{"formula": "strontium bismuth niobium oxide", "sg": "No. 36", "xc": "r²SCAN", "root-mean-square displacement of strontium atoms along a at 298 K [angstrom]": 0.084, "r.m.s. amplitude of vibration of strontium parallel to the b axis at 298 K [angstrom]": 0.078, "rms displacement of Sr along c at 298 K [angstrom]": 0.080, "root-mean-square displacement of bismuth atoms along a at 298 K [angstrom]": 0.099, "r.m.s. amplitude of vibration of bismuth parallel to the b axis at 298 K [angstrom]": 0.090, "rms displacement of Bi along c at 298 K [angstrom]": 0.098}
{"formula": "Mn2CrV3(PO4)6", "sg": "No. 1", "xc": "r2SCAN+U", "root-mean-square displacement of vanadium atoms along a at 298 K [angstrom]": 0.064, "r.m.s. amplitude of vibration of vanadium parallel to the b axis at 298 K [angstrom]": 0.064, "rms displacement of V along c at 298 K [angstrom]": 0.063, "root-mean-square displacement of phosphorus atoms along a at 298 K [angstrom]": 0.066, "r.m.s. amplitude of vibration of phosphorus parallel to the b axis at 298 K [angstrom]": 0.065, "rms displacement of P along c at 298 K [angstrom]": 0.065}
{"formula": "CdGa4P4S", "sg": "No. 160", "xc": "r²SCAN", "rms displacement of S along c at 298 K [angstrom]": 0.085, "r.m.s. amplitude of thermal vibration of S transverse to the c-axis at T = 298 K [angstrom]": 0.108}
{"formula": "ScSbTe3", "sg": "No. 62", "xc": "r2SCAN+rVV10", "root-mean-square displacement of scandium atoms along a at 298 K [angstrom]": 0.120, "r.m.s. amplitude of vibration of scandium parallel to the b axis at 298 K [angstrom]": 0.104, "rms displacement of Sc along c at 298 K [angstrom]": 0.123, "root-mean-square displacement of antimony atoms along a at 298 K [angstrom]": 0.143, "r.m.s. amplitude of vibration of antimony parallel to the b axis at 298 K [angstrom]": 0.120, "rms displacement of Sb along c at 298 K [angstrom]": 0.182}
{"formula": "perovskite YRuO3", "xc": "r²SCAN", "root-mean-square displacement of yttrium atoms along a at 298 K [angstrom]": 0.059, "r.m.s. amplitude of vibration of yttrium parallel to the b axis at 298 K [angstrom]": 0.074, "rms displacement of Y along c at 298 K [angstrom]": 0.070, "root-mean-square displacement of ruthenium atoms along a at 298 K [angstrom]": 0.053, "r.m.s. amplitude of vibration of ruthenium parallel to the b axis at 298 K [angstrom]": 0.055, "rms displacement of Ru along c at 298 K [angstrom]": 0.058}
{"formula": "Na3CrF6", "sg": "P21/c", "xc": "r2SCAN+U", "root-mean-square displacement of sodium atoms along a at 298 K [angstrom]": 0.123, "r.m.s. amplitude of vibration of sodium parallel to the b axis at 298 K [angstrom]": 0.113, "rms displacement of Na along c at 298 K [angstrom]": 0.139, "root-mean-square displacement of chromium atoms along a at 298 K [angstrom]": 0.085, "r.m.s. amplitude of vibration of chromium parallel to the b axis at 298 K [angstrom]": 0.080, "rms displacement of Cr along c at 298 K [angstrom]": 0.086}
{"formula": "Zr2Pd2InSb", "sg": "I-42d", "xc": "r²SCAN", "rms displacement of Sb along c at 298 K [angstrom]": 0.072, "r.m.s. amplitude of thermal vibration of Sb transverse to the c-axis at T = 298 K [angstrom]": 0.070}
{"formula": "Ca2RuSbO6", "sg": "No. 14", "xc": "r²SCAN", "root-mean-square displacement of calcium atoms along a at 298 K [angstrom]": 0.080, "r.m.s. amplitude of vibration of calcium parallel to the b axis at 298 K [angstrom]": 0.075, "rms displacement of Ca along c at 298 K [angstrom]": 0.084, "root-mean-square displacement of ruthenium atoms along a at 298 K [angstrom]": 0.055, "r.m.s. amplitude of vibration of ruthenium parallel to the b axis at 298 K [angstrom]": 0.052, "rms displacement of Ru along c at 298 K [angstrom]": 0.054}
{"formula": "Ba2Bi2S5", "sg": "No. 12", "xc": "r2SCAN+rVV10", "root-mean-square displacement of sulfur atoms along a at 298 K [angstrom]": 0.115, "r.m.s. amplitude of vibration of sulfur parallel to the b axis at 298 K [angstrom]": 0.121, "rms displacement of S along c at 298 K [angstrom]": 0.131}
{"formula": "AlRuO4", "sg": "No. 14", "xc": "r²SCAN", "root-mean-square displacement of aluminum atoms along a at 298 K [angstrom]": 0.059, "r.m.s. amplitude of vibration of aluminum parallel to the b axis at 298 K [angstrom]": 0.065, "rms displacement of Al along c at 298 K [angstrom]": 0.062, "root-mean-square displacement of ruthenium atoms along a at 298 K [angstrom]": 0.048, "r.m.s. amplitude of vibration of ruthenium parallel to the b axis at 298 K [angstrom]": 0.048, "rms displacement of Ru along c at 298 K [angstrom]": 0.047}
{"formula": "Ba3SrIrO6", "sg": "R-3c", "xc": "r²SCAN", "rms displacement of Ba along c at 298 K [angstrom]": 0.084, "r.m.s. amplitude of thermal vibration of Ba transverse to the c-axis at T = 298 K [angstrom]": 0.084, "rms displacement of Sr along c at 298 K [angstrom]": 0.068, "r.m.s. amplitude of thermal vibration of Sr transverse to the c-axis at T = 298 K [angstrom]": 0.084, "rms displacement of Ir along c at 298 K [angstrom]": 0.058, "r.m.s. amplitude of thermal vibration of Ir transverse to the c-axis at T = 298 K [angstrom]": 0.063}
{"formula": "tetragonal YC2", "sg": "I4/mmm", "xc": "r²SCAN", "rms displacement of Y along c at 298 K [angstrom]": 0.077, "r.m.s. amplitude of thermal vibration of Y transverse to the c-axis at T = 298 K [angstrom]": 0.084, "rms displacement of C along c at 298 K [angstrom]": 0.079, "r.m.s. amplitude of thermal vibration of C transverse to the c-axis at T = 298 K [angstrom]": 0.089}
{"formula": "Er3BeCrS7", "sg": "No. 173", "xc": "r²SCAN", "rms displacement of S along c at 298 K [angstrom]": 0.081, "r.m.s. amplitude of thermal vibration of S transverse to the c-axis at T = 298 K [angstrom]": 0.087}
{"formula": "orthorhombic stannous sulfide", "sg": "No. 62", "xc": "r2SCAN+rVV10", "root-mean-square displacement of tin atoms along a at 298 K [angstrom]": 0.122, "r.m.s. amplitude of vibration of tin parallel to the b axis at 298 K [angstrom]": 0.110, "rms displacement of Sn along c at 298 K [angstrom]": 0.132, "root-mean-square displacement of sulfur atoms along a at 298 K [angstrom]": 0.117, "r.m.s. amplitude of vibration of sulfur parallel to the b axis at 298 K [angstrom]": 0.106, "rms displacement of S along c at 298 K [angstrom]": 0.124}
{"formula": "Li4Ca(BO3)2", "sg": "Pnnm", "xc": "r²SCAN", "root-mean-square displacement of boron atoms along a at 298 K [angstrom]": 0.080, "r.m.s. amplitude of vibration of boron parallel to the b axis at 298 K [angstrom]": 0.080, "rms displacement of B along c at 298 K [angstrom]": 0.084, "root-mean-square displacement of oxygen atoms along a at 298 K [angstrom]": 0.087, "r.m.s. amplitude of vibration of oxygen parallel to the b axis at 298 K [angstrom]": 0.089, "rms displacement of O along c at 298 K [angstrom]": 0.103}
{"formula": "La5Ni6In11", "sg": "No. 65", "xc": "r²SCAN", "root-mean-square displacement of indium atoms along a at 298 K [angstrom]": 0.092, "r.m.s. amplitude of vibration of indium parallel to the b axis at 298 K [angstrom]": 0.090, "rms displacement of In along c at 298 K [angstrom]": 0.093}
{"formula": "La4CuO7", "sg": "No. 12", "xc": "r²SCAN", "root-mean-square displacement of oxygen atoms along a at 298 K [angstrom]": 0.085, "r.m.s. amplitude of vibration of oxygen parallel to the b axis at 298 K [angstrom]": 0.087, "rms displacement of O along c at 298 K [angstrom]": 0.096}
{"formula": "BiFe(BO3)2", "sg": "R-3", "xc": "r2SCAN+U", "rms displacement of Bi along c at 298 K [angstrom]": 0.080, "r.m.s. amplitude of thermal vibration of Bi transverse to the c-axis at T = 298 K [angstrom]": 0.077, "rms displacement of Fe along c at 298 K [angstrom]": 0.073, "r.m.s. amplitude of thermal vibration of Fe transverse to the c-axis at T = 298 K [angstrom]": 0.065, "rms displacement of B along c at 298 K [angstrom]": 0.083, "r.m.s. amplitude of thermal vibration of B transverse to the c-axis at T = 298 K [angstrom]": 0.069}
{"formula": "lutetium orthoaluminate perovskite", "xc": "r²SCAN", "root-mean-square displacement of lutetium atoms along a at 298 K [angstrom]": 0.056, "r.m.s. amplitude of vibration of lutetium parallel to the b axis at 298 K [angstrom]": 0.060, "rms displacement of Lu along c at 298 K [angstrom]": 0.060, "root-mean-square displacement of aluminum atoms along a at 298 K [angstrom]": 0.057, "r.m.s. amplitude of vibration of aluminum parallel to the b axis at 298 K [angstrom]": 0.054, "rms displacement of Al along c at 298 K [angstrom]": 0.056}
{"formula": "La6CrGe2S14", "sg": "No. 1", "xc": "r²SCAN", "root-mean-square displacement of germanium atoms along a at 298 K [angstrom]": 0.077, "r.m.s. amplitude of vibration of germanium parallel to the b axis at 298 K [angstrom]": 0.090, "rms displacement of Ge along c at 298 K [angstrom]": 0.092, "root-mean-square displacement of sulfur atoms along a at 298 K [angstrom]": 0.096, "r.m.s. amplitude of vibration of sulfur parallel to the b axis at 298 K [angstrom]": 0.095, "rms displacement of S along c at 298 K [angstrom]": 0.097}
{"formula": "Rb3Sn2(SO4)2Cl3", "sg": "No. 12", "xc": "r²SCAN", "root-mean-square displacement of oxygen atoms along a at 298 K [angstrom]": 0.161, "r.m.s. amplitude of vibration of oxygen parallel to the b axis at 298 K [angstrom]": 0.152, "rms displacement of O along c at 298 K [angstrom]": 0.159}
{"formula": "strontium disulfide", "sg": "No. 140", "xc": "r²SCAN", "rms displacement of Sr along c at 298 K [angstrom]": 0.091, "r.m.s. amplitude of thermal vibration of Sr transverse to the c-axis at T = 298 K [angstrom]": 0.100, "rms displacement of S along c at 298 K [angstrom]": 0.105, "r.m.s. amplitude of thermal vibration of S transverse to the c-axis at T = 298 K [angstrom]": 0.099}
{"formula": "YCuS2", "sg": "No. 156", "xc": "r²SCAN", "rms displacement of Y along c at 298 K [angstrom]": 0.094, "r.m.s. amplitude of thermal vibration of Y transverse to the c-axis at T = 298 K [angstrom]": 0.079, "rms displacement of Cu along c at 298 K [angstrom]": 0.096, "r.m.s. amplitude of thermal vibration of Cu transverse to the c-axis at T = 298 K [angstrom]": 0.130, "rms displacement of S along c at 298 K [angstrom]": 0.082, "r.m.s. amplitude of thermal vibration of S transverse to the c-axis at T = 298 K [angstrom]": 0.086}
{"formula": "Y3MnO6", "sg": "No. 36", "xc": "r2SCAN+U", "root-mean-square displacement of oxygen atoms along a at 298 K [angstrom]": 0.089, "r.m.s. amplitude of vibration of oxygen parallel to the b axis at 298 K [angstrom]": 0.078, "rms displacement of O along c at 298 K [angstrom]": 0.076}